First-principles data

Within PBEsol on r²SCAN geometries, the recoil ejection of Br from the surface of H-passivated Si(111) (one H per top-layer Si) after substitution of Br for H at 7.8 nm⁻² (kick along the outward normal to the Br atom, which has 1 Br-Si bond to the surface and is outermost, 1.15 nm² cell at 0 K) (remark: the same calculation in r2SCAN missed its lab check on differences between elements' cohesive energies) is found to have a frozen-atom removal energy (to take neutral Br far away with every atom frozen) of 3.65 eV.